DFT results

ordered Mg0.75Cd0.25O (Pm-3m), at 1.5 GPa
functional: PBEsol
volume: 10.5 Å³ per atom

AlB3N4 (Imm2), at 1 GPa
functional: PET-MAD-S 1.6+D3(BJ) (machine-learned potential)
volume: 9.7 Å³ per atom